DFT results

## thallium hexafluoroarsenate [R-3m]
r2SCAN0 results
theoretical band-gap energy: 7.20 eV

## Ir1 V1 [P2$_{1}$/m], on the lattice of NbIr
HSEsol results
theoretical band-gap energy: 0.00 eV

## Co1 Cu1 Pt1 Ti1 [F-43m]
DFT-HSE06 results
theoretical band-gap energy: 0.00 eV

## Li1 Rh2 Ti1 [P4/mmm]
HSEsol results
theoretical band-gap energy: 0.00 eV

## Cs1 Te2 Y1 [P6$_{3}$/mmc]
DD-r2SCANH results
theoretical band-gap energy: 2.46 eV

## Ba1 Ca2 O1 Sb2 Sr1 [I4mm]
DFT-HSE06 results
theoretical band-gap energy: 1.24 eV

## titanium nickel tin [P6$_{3}$/mmc]
r2SCAN-L results
theoretical band-gap energy: 0.00 eV

## Ga2 In2 S1 Te3 [P3m1]
HSE06+D3(BJ) results
theoretical band-gap energy: 0.94 eV